Calculated properties

Within SCAN+rVV10, CoZnSnO4 (Imma, no. 74) is found to have a largest atomic spin magnetic moment of 2.666 Bohr magnetons.
Within r2SCAN meta-GGA, a neutral H interstitial in Cu8Sb (I4/mmm) (27-atom cell, Cu-rich) is found to have a defect formation energy of 0.45 eV.
TaAu4 (I4/mmm, no. 139) was studied in r2SCAN meta-GGA, where its unit-cell parameter a equals 2.936 Å, its c lattice constant equals 20.27 Å, its theoretical density equals 18.41 g/cm3, its mean nearest-neighbour distance equals 2.879 Å and its average distance from Ta to its 12 nearest neighbors equals 2.880 Å.
Within r2SCAN meta-GGA, Fe substituting for Ru in BaLaNiRuO6 (I-4, no. 82) (1 in every 4 substituted) is found to have a unit-cell parameter a of 5.555 Å, a c lattice constant of 7.971 Å, a doped-site bond distance d_avg, averaged over the 6 nearest neighbours of 1.895 Å and a relative change in volume per atom of -1.561 %.